DFT results

pristine p(2×2)-reconstructed Ge(100) with buckled dimers, O atom (bonded to H and C; donating an H bond to O) of intact adsorbed hexafluoroacetylacetone (enol), coverage 0.78 per nm²
functional: PBEsol ΔSCF on r2SCAN+rVV10 geometries
remark: its lab check passed, but had no case like this
binding energy Eb of the oxygen 1s level with respect to the vacuum level of the surface without adsorbates (calibrated to one measured line): 537.25 eV

hydroxylated wurtzite ZnO(0001), with 5.6 bridging OH per nm², surface O atom (bonded to Zn, and to Si of the adsorbate; 0.1 Å above the adsorbate-free surface's top heavy atom) beside the adsorbed product of the step O-H* + SiH3(NiPr2) → O-SiH3* + HNiPr2, coverage 0.92 per nm²
functional: HSE06 ΔSCF on r2SCAN+rVV10 geometries
remark: its lab check passed, but had no case like this; the slab has an unscreened polarization field; the slab's own field lowers the top's lines by roughly 0.2 eV against the substrate's; the product may have lower forms
binding energy Eb of the oxygen 1s level with respect to the vacuum level of the surface without adsorbates (calibrated to one measured line): 533.93 eV
O 1s BE shift from the substrate signal: 0.82 eV

hydroxylated monoclinic HfO2(-111), with 2.3 terminal OH, 2.3 bridging OH and 2.3 H2O per nm², O atom (bonded to Mo) of intact adsorbed MoO2Cl2, coverage 0.76 per nm²
functional: r2SCAN ΔSCF on r2SCAN+rVV10 geometries
remark: its lab check passed, but had no case like this; a bond of the surface opens
binding energy Eb of the oxygen 1s level with respect to the vacuum level of the surface without adsorbates (calibrated to one measured line): 535.96 eV
O 1s BE shift from the substrate signal: 1.22 eV
initial-state O 1s chemical shift referenced to the substrate signal: 1.67 eV
final-state term of ΔEB(O 1s) relative to the substrate peak: -0.45 eV

clean Ir(111), O atom (bonded to W, and to Ir of the surface) of intact adsorbed WOCl4, coverage 0.98 per nm²
functional: PBEsol ΔSCF on r2SCAN+rVV10 geometries
remark: its lab check passed, but had no case like this; partly dissociated, with a bond stretched by over 18%; at best metastable, as a reacted form is lower
binding energy of the O 1s photoemission line (zero at the Fermi level, calibrated using one measured line): 530.47 eV

bare rutile TiO2(110), surface O atom (bonded to 2 Ti, and to Ti of the adsorbate; level with the adsorbate-free surface's top heavy atom; one of 2 alike) beside the adsorbed product of the step TiCl4 → TiCl3* + Cl*, coverage 0.87 per nm²
functional: PBEsol ΔSCF on r2SCAN+rVV10 geometries
remark: its lab check passed, but had no case like this; the product may have lower forms
binding energy Eb of the oxygen 1s level with respect to the vacuum level of the surface without adsorbates (calibrated to one measured line): 536.01 eV
O 1s BE shift from the substrate signal: -0.11 eV

fluorinated (111) surface of cubic bixbyite Y₂O₃ with 3.1 bridging F atoms per nm², O atom (in C2H3O2; bonded to C, and to 2 Y of the surface) of reacted acetic acid (split into C2H3O2 (on Y) and H (on O)), coverage 0.52 per nm²
functional: PBEsol ΔSCF on r2SCAN+rVV10 geometries
remark: its lab check passed, but had no case like this; other products may be lower
binding energy Eb of the oxygen 1s level with respect to the vacuum level of the surface without adsorbates (calibrated to one measured line): 536.69 eV
O 1s BE shift from the substrate signal: 2.47 eV

hydroxylated monoclinic ZrO₂(-111) surface (4.5 bridging OH/nm²), surface O atom (bonded to Zr, and to Zr of the adsorbate; 0.6 Å above the adsorbate-free surface's top heavy atom) beside the adsorbed product of the step (O)2Zr(NEtMe)2* + H2O → (O)2Zr(NEtMe)(OH)* + HNEtMe (earlier: Zr(NEtMe)4 binds at O-H and loses NEtMe as HNEtMe, then the grafted group loses NEtMe as HNEtMe to another O-H), coverage 0.75 per nm²
functional: HSE06 ΔSCF on r2SCAN+rVV10 geometries
remark: its lab check passed, but had no case like this; the product may have lower forms
binding energy Eb of the oxygen 1s level with respect to the vacuum level of the surface without adsorbates (calibrated to one measured line): 533.71 eV
O 1s BE shift from the substrate signal: -0.92 eV

amorphous SiO₂ layer between (001)-oriented TiN electrodes with an additional 1.7 oxygen atoms per square nanometre, O atom (bonded to 1 Si at 1.62 Å and 1 La at 2.20 Å with an angle of 149°; bonded to the added La; 3.7 Å into the amorphous SiO2 from the electrode's outer plane) at La on Si's site (2.9 Å into the amorphous SiO2 from the electrode's outer plane) in a stack
functional: PBEsol ΔSCF on r2SCAN geometries
remark: atoms' shifts narrowly missed their lab check; one small model of the interface; atoms move off their sites; the oxide's binding energies are probably too high
O 1s CEBE (zero at EF, scale calibrated to one measured line): 530.66 eV

clean Al(111), O atom (bonded to C, and to Al of the surface) of intact adsorbed hexafluoroacetylacetone (enol), coverage 0.91 per nm²
functional: r2SCAN ΔSCF on r2SCAN+rVV10 geometries
remark: its lab check passed, but had no case like this
binding energy of the O 1s photoemission line (zero at the Fermi level, calibrated using one measured line): 531.61 eV

hydroxylated α-Al₂O₃(0001) slab carrying 15.3 bridging OH groups per square nanometer of surface, surface O atom (bonded to H and 2 Al, and to Ga of the adsorbate; donating 2 H bonds to O; 0.2 Å above the adsorbate-free surface's top heavy atom; one of 2 alike) beside reacted Ga2Cl6 (split into 2 × Cl3Ga (on O)), coverage 0.73 per nm²
functional: HSE06 ΔSCF on r2SCAN+rVV10 geometries
remark: its lab check passed, but had no case like this; other products may be lower
binding energy Eb of the oxygen 1s level with respect to the vacuum level of the surface without adsorbates (calibrated to one measured line): 536.41 eV
O 1s BE shift from the substrate signal: 2.25 eV

clean, distorted cubic TaN(100) surface, O atom (bonded to 2 O) of intact adsorbed O3, coverage 0.65 per nm²
functional: PBEsol ΔSCF on r2SCAN+rVV10 geometries
remark: its lab check passed, but had no case like this; the thin slab distorts; the surface is metastable, as it has a lower form; the slab is probably too thin, so it may be 0.4 eV off; at best metastable, as a reacted form is lower
binding energy of the O 1s photoemission line (zero at the Fermi level, calibrated using one measured line): 532.51 eV

(101)-oriented α-cristobalite SiO₂ with a single-silanol surface concentration of 4.9 × 10¹⁴ cm⁻², surface O atom (bonded to Si, and to Y of the adsorbate; 0.2 Å below the adsorbate-free surface's top heavy atom) beside the adsorbed product of the step O-Y(MeCp)2* + O3 → O-Y(MeCp)(MeCpO3)* (earlier: Y(MeCp)3 binds at O-H and loses MeCp as MeCpH), coverage 0.61 per nm²
functional: PBEsol ΔSCF on r2SCAN+rVV10 geometries
remark: its lab check passed, but had no case like this; the product may have lower forms
binding energy Eb of the oxygen 1s level with respect to the vacuum level of the surface without adsorbates (calibrated to one measured line): 535.99 eV
O 1s BE shift from the substrate signal: -1.95 eV

GaN(0001) with 0.75 ML NH₂ and 0.25 ML NH₃ together capping every top Ga atom, O atom (in CHO2, which has no bond to the surface; bonded to C; accepting 2 H bonds from N; one of 2 alike) of reacted HCOOH (split into CHO2 (with no bond to the surface) and H (on N)), coverage 0.95 per nm²
functional: PBEsol ΔSCF on r2SCAN+rVV10 geometries
remark: its lab check passed, but had no case like this; the slab has an unscreened polarization field; the slab's own field lowers the top's lines by roughly 0.2 eV against the substrate's; other products may be lower
binding energy Eb of the oxygen 1s level with respect to the vacuum level of the surface without adsorbates (calibrated to one measured line): 534.93 eV

AlN(10-10) with one OH on each surface Al atom and one H on each surface N atom, surface O atom (bonded to 2 H and Al; donating an H bond to Br, donating an H bond to O; 0.1 Å above the adsorbate-free surface's top heavy atom) beside reacted HBr (split into Br (with no bond to the surface) and H (on O)), coverage 1.08 per nm²
functional: HSE06 ΔSCF on r2SCAN+rVV10 geometries
remark: its lab check passed, but had no case like this; the surface is metastable, as it has a lower form; other products may be lower
binding energy Eb of the oxygen 1s level with respect to the vacuum level of the surface without adsorbates (calibrated to one measured line): 538.43 eV

clean (110)-oriented GaAs surface, O atom (bonded to Ga and As of the surface) of adsorbed atomic O, coverage 0.74 per nm²
functional: r2SCAN ΔSCF on r2SCAN+rVV10 geometries
remark: its lab check passed, but had no case like this; a bond of the surface opens
binding energy Eb of the oxygen 1s level with respect to the vacuum level of the surface without adsorbates (calibrated to one measured line): 534.79 eV

hydroxyl-terminated hexagonal La₂O₃(0001) with a surface OH density of 10.0 nm⁻², surface O atom (bonded to H and 3 La; 0.2 Å below the adsorbate-free surface's top heavy atom) beside reacted SiHCl3 (split into Cl2HSi (on O) and Cl (on La)), coverage 0.83 per nm²
functional: r2SCAN ΔSCF on r2SCAN+rVV10 geometries
remark: its lab check passed, but had no case like this; one of several forms of this termination; the surface is metastable, as it has a lower form; other products may be lower; a little less sure, as it converged slowly
binding energy Eb of the oxygen 1s level with respect to the vacuum level of the surface without adsorbates (calibrated to one measured line): 534.05 eV

amorphous Ta₂O₅ surface at a coverage of 4.7 OH per nm², O atom (in C2H3O2; bonded to C, and to Ta of the surface) of reacted acetic acid (split into C2H3O2 (on Ta) and H (on O)), coverage 0.79 per nm²
functional: PBEsol ΔSCF on r2SCAN+rVV10 geometries
remark: its lab check passed, but had no case like this; one small patch, and a learned potential made the glass; the surface is metastable, as it has a lower form; other products may be lower
binding energy Eb of the oxygen 1s level with respect to the vacuum level of the surface without adsorbates (calibrated to one measured line): 536.46 eV
O 1s BE shift from the substrate signal: 1.12 eV

Mo(110)-(2×1)-O (θ = 1/2, 3-fold hollow sites), surface O atom (bonded to 3 Mo, and to Hf of the adsorbate; 0.1 Å above the adsorbate-free surface's top heavy atom; one of 2 alike) beside intact adsorbed Hf(NEtMe)4, coverage 0.55 per nm²
functional: r2SCAN ΔSCF on r2SCAN+rVV10 geometries
remark: its lab check passed, but had no case like this; at best metastable, as a reacted form is lower
binding energy of the O 1s photoemission line (zero at the Fermi level, calibrated using one measured line): 530.54 eV

TiN(001)/a-HfO₂/TiN(001) MIM structure, O atom (bonded to 3 Hf at 1.99 to 2.31 Å; 2.7 Å from the defect's centre; 4.0 Å into the amorphous HfO2 from the electrode's outer plane) at interstitial O (1.9 Å into the amorphous HfO2 from the electrode's outer plane) in a stack
functional: LAK ΔSCF on r2SCAN geometries
remark: atoms' shifts narrowly missed their lab check; one small model of the interface; the stack has a lower, rebuilt form; includes a wider rearrangement of the stack; atoms move off their sites; the oxide's binding energies are probably too high
O 1s CEBE (zero at EF, scale calibrated to one measured line): 530.73 eV

clean Ta(110), O atom (in C5O5W; bonded to C; one of 2 alike) of reacted W(CO)6 (split into C5O5W (on Ta) and CO (on Ta)), coverage 0.81 per nm²
functional: RPBE ΔSCF on r2SCAN+rVV10 geometries
remark: its lab check passed, but had no case like this; other products may be lower; a charge-transfer final state, so the main line may lie higher
binding energy of the O 1s photoemission line (zero at the Fermi level, calibrated using one measured line): 532.17 eV

β-phase Ga₂O₃ (010) facet with a hydroxyl layer of 5.8 terminally bound and 5.8 bridge-bonded OH per nm², surface O atom (bonded to H and Ga, and to Mg of the adsorbate; 0.2 Å below the adsorbate-free surface's top heavy atom; one of 2 alike) beside the adsorbed product of the step O-H* + MgCp2 → O-Mg(C5H5)* + CpH, coverage 0.73 per nm²
functional: r2SCAN ΔSCF on r2SCAN+rVV10 geometries
remark: its lab check passed, but had no case like this; the product may have lower forms
binding energy Eb of the oxygen 1s level with respect to the vacuum level of the surface without adsorbates (calibrated to one measured line): 537.06 eV
O 1s BE shift from the substrate signal: 1.32 eV
initial-state O 1s chemical shift referenced to the substrate signal: 0.23 eV
final-state term of ΔEB(O 1s) relative to the substrate peak: 1.09 eV

orthorhombic Hf₀.₅Zr₀.₅O₂ sandwiched between two TiN(111) electrodes, O atom (bonded to 1 Zr at 2.02 Å and 3 Ti at 2.07 to 2.12 Å; 2.9 Å from the defect's centre; 1.1 Å outside the electrode's outer plane that the polarization points towards) at Cl on O's site (1.6 Å into the orthorhombic Hf0.5Zr0.5O2 from the electrode's outer plane that the polarization points towards) in a stack
functional: r2SCAN ΔSCF
remark: atoms' shifts narrowly missed their lab check; one small model of the interface; includes a wider rearrangement of the stack; atoms move off their sites; the stack's own moments are left out; the oxide's binding energies are probably too high
O 1s CEBE (zero at EF, scale calibrated to one measured line): 531.31 eV

amorphous InGaZnO₄ surface at a coverage of 6.9 OH per nm², surface O atom (bonded to H and Ga, and to Hf of the adsorbate; 0.9 Å below the adsorbate-free surface's top heavy atom) beside intact adsorbed Hf(NEtMe)4, coverage 0.43 per nm²
functional: r2SCAN ΔSCF on r2SCAN+rVV10 geometries
remark: its lab check passed, but had no case like this; one small patch, and a learned potential made the glass; the surface is metastable, as it has a lower form; at best metastable, as a reacted form is lower
binding energy Eb of the oxygen 1s level with respect to the vacuum level of the surface without adsorbates (calibrated to one measured line): 536.24 eV
O 1s BE shift from the substrate signal: 1.69 eV
initial-state O 1s chemical shift referenced to the substrate signal: 0.54 eV
final-state term of ΔEB(O 1s) relative to the substrate peak: 1.15 eV

fully NH-covered TiN(111), with NH on the N sites that continue the bulk lattice, O atom (in CO2; bonded to C, and to 3 Ti of the surface) of reacted CO2 (turned into CHNO2 (with NH from the slab, on Ti)), coverage 1.08 per nm²
functional: PBEsol ΔSCF on r2SCAN+rVV10 geometries
remark: its lab check passed, but had no case like this; an idealized termination; other products may be lower
binding energy of the O 1s photoemission line (zero at the Fermi level, calibrated using one measured line): 531.68 eV